Simulation summary

Crystal  System  Functional  Remark  ⁶⁷Zn quadrupole coupling C_Q (eQV_zz/h) [MHz]  Quadrupolar asymmetry parameter η_Q
low-density amorphous structure of InGaZnO₄ at 5.53 grams per cubic centimetre  Zn atom (neighbours O at 1.90, 1.99, 2.01 and 2.06 Å; nearest metal Ga at 2.73 Å; 2.07 Å from the defect) at an O vacancy (charge +2; the missing O was bonded to 1 In and 3 Zn; nearest metals Zn at 2.1 Å, In at 2.2 Å, Zn at 2.7 Å, Zn at 2.8 Å and Ga at 3.3 Å)  r²SCAN  such values missed their lab check; a learned potential made the glass  -23.4  0.52